First-principles data

crystal; symmetry; theory; average volume per atom [Å3/atom]
Ni₄Pd; Immm, No. 71; DFT-PBEsol; 11.3
Ti₅Pd; P4/mmm, No. 123; r2SCAN+rVV10; 16.5
Ti₂NbIn; Cmcm, No. 63; DFT-r2SCAN; 18.1
Ga₂AlN₃; C222₁, No. 20; DFT-PBEsol; 11.1